According to DFT-r2SCAN, an atomically thin sheet of WS2 (-0.5% biaxial strain in its plane) has a strain energy of 0.938 meV per atom and a mean in-plane 2D stress (positive = tensile) of -0.973 N/m.
At the WC level, AgCd (Pm-3m) (+1.5% biaxial strain in the (001) plane) (remark: doubtful) shows a strain energy of 0.897 meV per atom.
According to SevenNet-0 (machine-learned potential), rhombohedral TiMo3 (R-3m) (+3% biaxial strain in the (11-20) plane, other dimensions held) has a strain energy of 37.34 meV per atom and a half-trace of the in-plane stress tensor (compression negative) of 11.64 GPa.
According to DFT-PBEsol, chalcopyrite CdSnAs2 (I-42d) (-1.5% biaxial strain in the (110) plane) has a strain energy of 4.177 meV per atom and a half-trace of the in-plane stress tensor (compression negative) of -1.519 GPa.
According to PET-MAD-S 1.6+D3(BJ) (machine-learned potential), orthorhombic Y3GaO6 (Cmc21) (+0.8% uniaxial strain along [100]) has a strain energy of 0.571 meV per atom and an applied uniaxial stress (σ > 0 for tension) of 1.736 GPa.
At the PET-OMat-S (machine-learned potential) level, trigonal MgZn5Se2Te4 (P3m1) (-2.4% biaxial strain in the (0001) plane) shows a strain energy of 9.355 meV per atom and a half-trace of the in-plane stress tensor (compression negative) of -2.294 GPa.
According to mBEEF, Cs2NaScCl6 double perovskite (+1% biaxial strain in the (001) plane) has a strain energy of 0.456 meV per atom and a half-trace of the in-plane stress tensor (compression negative) of 0.412 GPa.
According to DFT-r2SCAN, hexagonal Ag9InSn2 (P-6m2) (+3% biaxial strain in the (0001) plane) (remark: doubtful) has a strain energy of 13.38 meV per atom.